Computed values

AlN, B_{Al}–Sc_{Al}, charge +1, spin 1/2, about Cs symmetry, nucleus: N with 1 B at 1.48 Å, 2 Al at 1.93 Å and 1 Sc at 2.12 Å, 3.25 Å from the atom with the most spin by r2SCAN on HSE06 geometries (remark: in a test radical the isotropic part was over 25% off the all-electron value) => ¹⁴N Fermi contact hyperfine constant 2.00 MHz, axial part b of the ¹⁴N hyperfine interaction (A∥ = a_iso + 2b) 1.49 MHz
GaN, Ge_{Ga}–Va_{N}, charge +1, spin 1/2, about C3v symmetry, nucleus: N with 1 Ge at 1.92 Å and 3 Ga at 1.97 Å, 1.92 Å from the atom with the most spin, mean of 3 alike by r2SCAN on HSE06 geometries (remark: in a test radical the isotropic part was over 25% off the all-electron value) => ¹⁴N Fermi contact hyperfine constant 25.7 MHz, axial part b of the ¹⁴N hyperfine interaction (A∥ = a_iso + 2b) 3.42 MHz
BN in F4̄3m, no. 216, C_{B}–Va_{B}, charge +1, spin 3/2, about Cs symmetry, nucleus: N with 3 B at 1.52 to 1.53 Å, 2.81 Å from the atom with the most spin, mean of 2 alike by PBEsol on HSE06 geometries => ¹⁴N Fermi contact hyperfine constant 11.8 MHz, axial part b of the ¹⁴N hyperfine interaction (A∥ = a_iso + 2b) 9.60 MHz, e²Qq/h (¹⁴N) 1.66 MHz, atomic spin population (Voronoi partitioning) 0.560 electrons
β-Si₃N₄, Pb_{Si}, charge -1, spin 1/2, about Cs symmetry, nucleus: N with 2 Si at 1.65 to 1.66 Å and 1 Pb at 2.15 Å, 2.15 Å from the atom with the most spin, mean of 2 alike by DD-PBE0 on HSE06 geometries (remark: this charge is never the stable one) => ¹⁴N Fermi contact hyperfine constant 65.0 MHz, axial part b of the ¹⁴N hyperfine interaction (A∥ = a_iso + 2b) 9.49 MHz, e²Qq/h (¹⁴N) -1.83 MHz, atomic spin population (Voronoi partitioning) 0.184 electrons
hexagonal La₂O₃ in P3̄m1, no. 164, N_{O}–N_{O}, charge +1, spin 1/2, on the O site with 6 La at a mean 2.73 Å and the O site with 4 La at a mean 2.39 Å, about Cs symmetry, nucleus: N with 1 N at 1.36 Å and 3 La at 2.34 to 2.50 Å, part of the defect, 1.36 Å from the atom with the most spin by hybrid DFT (HSE06) (remark: this charge is never the stable one) => ¹⁴N Fermi contact hyperfine constant 9.04 MHz, axial part b of the ¹⁴N hyperfine interaction (A∥ = a_iso + 2b) 18.6 MHz, e²Qq/h (¹⁴N) -4.06 MHz, EFG asymmetry (Vxx − Vyy)/Vzz 0.40, atomic spin population (Voronoi partitioning) 0.390 electrons, PAW-sphere s spin population of the atom 0.008 electrons
sinoite (Si₂N₂O), Al_{Si}–O_{N}, charge -1, spin 1/2, about C1 symmetry, nucleus: N with 3 Si at 1.72 to 1.75 Å, 1.75 Å from the atom with the most spin by PBEsol on HSE06 geometries (remark: this charge is never the stable one) => ¹⁴N Fermi contact hyperfine constant 27.3 MHz, axial part b of the ¹⁴N hyperfine interaction (A∥ = a_iso + 2b) 2.73 MHz, e²Qq/h (¹⁴N) -2.06 MHz, atomic spin population (Voronoi partitioning) 0.063 electrons
zircon (ZrSiO₄), N_{O}–Y_{Zr}, charge 0, spin 1, about Cs symmetry, nucleus: N with 1 Si at 1.78 Å, 1 Zr at 2.26 Å and 1 Y at 2.69 Å, part of the defect and with the most spin by DD-PBE0 on HSE06 geometries => ¹⁴N Fermi contact hyperfine constant 19.3 MHz, axial part b of the ¹⁴N hyperfine interaction (A∥ = a_iso + 2b) -21.0 MHz, e²Qq/h (¹⁴N) -5.41 MHz, atomic spin population (Voronoi partitioning) 1.701 electrons
ZnGaInO₄ in P2/m, no. 10, N_{O}–Va_{In}, Ga and Zn ordered in rows, charge -1, spin 1/2, on the In site with 6 O at a mean 2.19 Å and the O site with 1 Ga and 3 In at a mean 2.15 Å, about C1 symmetry, nucleus: N with 1 O at 1.35 Å, 1 Ga at 2.00 Å and 1 In at 2.23 Å, part of the defect and with the most spin by hybrid DFT (HSE06) (remark: this charge is never the stable one) => ¹⁴N Fermi contact hyperfine constant 36.1 MHz, axial part b of the ¹⁴N hyperfine interaction (A∥ = a_iso + 2b) 35.9 MHz, atomic spin population (Voronoi partitioning) 0.697 electrons, PAW-sphere s spin population of the atom 0.021 electrons, l = 1 component of the spin population in the atom's PAW sphere 0.463 electrons
HfSiO4 in I41/amd, N on O's site next to P on Si's site, charge +1, spin 1/2, about Cs symmetry, nucleus: N with 1 P at 1.63 Å and 2 Hf at 2.24 to 2.32 Å, part of the defect and with the most spin by PBEsol on HSE06 geometries => ¹⁴N Fermi contact hyperfine constant 17.6 MHz, axial part b of the ¹⁴N hyperfine interaction (A∥ = a_iso + 2b) 33.6 MHz, e²Qq/h (¹⁴N) 4.68 MHz, atomic spin population (Voronoi partitioning) 0.729 electrons